According to PBEsol on HSE06 geometries, the $\mathrm{C_{i}}$–$\mathrm{N_{i}}$ center in silicon (charge 0, spin 1/2, about Cs symmetry, nucleus: Si with 4 Si at 2.32 to 2.36 Å, 3.42 Å from the atom with the most spin, mean of 2 alike) (remark: the isotropic part lacks core polarization) has a ²⁹Si isotropic hyperfine coupling constant of -25.5 MHz and an anisotropic ²⁹Si hyperfine constant b (A∥ = a + 2b) of -4.90 MHz.